DFT results

InGaZnO4 in a low-density amorphous state at 4.75 g/cm³, O atom (of those within 4 Å) whose 1s level changes most at an O vacancy (charge +2); LAK ΔSCF on r²SCAN geometries (remark: not checked against measurements; a learned potential made the glass; without the cell's charged background, about 0.2 eV higher per unit of positive charge; some sites aren't minima in HSE06; some sites include a lasting rearrangement of the glass); average O 1s binding energy shift of 31 sites with respect to the O average in the defect-free film 0.55 eV; ΔBE(O 1s) relative to the O mean in the defect-free film (min of 31 sites) -0.26 eV; Eb(O 1s, highest of 31 sites) − Eb(O 1s, defect-free film mean) 1.17 eV; average O 1s BE shift for the 3 sites with 2 Ga and 1 Zn nearest neighbors (vs. the O mean in the defect-free film) 0.75 eV; average O 1s BE shift for the 4 sites with 2 In and 1 Ga nearest neighbors (vs. the O mean in the defect-free film) 0.23 eV; average O 1s BE shift for the 3 sites with 3 In and 1 Zn nearest neighbors (vs. the O mean in the defect-free film) 0.08 eV
dried amorphous SiO2 surface exposing strained Si sites (free OH density 1.4 nm⁻²), SiH4 adsorbed, cell footprint 1.45 nm²; optB88-vdW//r²SCAN+rVV10 (remark: not checked against measurements; one patch of a glass that a learned potential made; the slab has a lower form); E_ads of the molecule (negative = bound) -0.43 eV
regular Si-N bond near the interface of nitrided SiO2 on 4H-SiC(11-20), 0.8 Å into the 4H-SiC from interface 1, total charge 0, reaction: Si-N + H2 → Si-H + H-N; HISS (remark: one path at one site in one model; not checked against measurements); activation energy of the forward reaction 2.14 eV; backward barrier 1.17 eV; EFS − EIS 0.97 eV
gaseous SiF2Br2, name: dibromodifluorosilane; ωB97X-D3(BJ); centre-to-ligand Si–F distance 1.577 Å; centre-to-ligand Si–Br distance 2.167 Å; θ(Br–Si–Br) 112 deg; Br-Si-F bond angle 109 deg; θ(F–Si–F) 108 deg